First-principles data

Within r2SCAN+rVV10//rev-vdW-DF2, the reaction Ru(CH2CHCH2)2(cod)* + O* → Ru(CH2CHCH2)(cod)* + CH2CHCH2O* on Ru(0001) precovered with 7.5 O per nm² (1.59 nm² cell, cod: 1,5-cyclooctadiene) (remark: the same calculation in rev-vdW-DF2 missed its lab check on clean surfaces' barriers; the barrier may be too high, as the path starts above the reactants' lowest state; only an estimate, as no saddle converged; the clean surface's cell may differ in width; the clean surface's value is doubtful) is found to have an energy of the transition state less that on the clean surface, both relative to the gas of 1.20 eV.
Within optB88-vdW//rev-vdW-DF2, *H2O2 → *OOH + *H on CH2CHCH2*-precovered Mo(110), 2.7 CH2CHCH2* nm⁻² (1.12 nm² cell) (remark: the same calculation in rev-vdW-DF2 missed its lab check on clean surfaces' barriers; only an estimate, as no saddle converged; a reactant or product has no intact minimum; the clean surface's value is doubtful) is found to have an energy of the transition state less that on the clean surface, both relative to the gas of 0.33 eV.
the reaction Rh(EtCp)(cod)* → Rh(cod)* + (EtCp)* on Rh(111) precovered with 7.6 O per nm² (1.57 nm² cell, cod: 1,5-cyclooctadiene) was studied in optB88-vdW//rev-vdW-DF2 (remark: the same calculation in rev-vdW-DF2 missed its lab check on clean surfaces' barriers; the layer has a lower arrangement that the search missed; the layer rearranges into a higher form than its reference, and a lower one may exist; the search may have missed a lower arrangement of the layer; the clean surface's value is doubtful; the saddle is mainly another motion than the bond's breaking; it binds differently on the clean surface), where its energy of the transition state less that on the clean surface, both relative to the gas equals 0.69 eV.
the elementary step Ir(CH2CHCH2)(CO)3* → Ir(CO)3* + CH2CHCH2* on Ir(111) in the presence of 3.1 preadsorbed CH2CHCH2 per nm² (1.61 nm² cell) was studied in r2SCAN+rVV10//rev-vdW-DF2 (remark: the same calculation in rev-vdW-DF2 missed its lab check on clean surfaces' barriers; the barrier may be far too high, as the path may not begin at the reactant's lowest pose; the clean surface was searched harder than the layer), where its energy of the transition state less that on the clean surface, both relative to the gas equals 1.13 eV.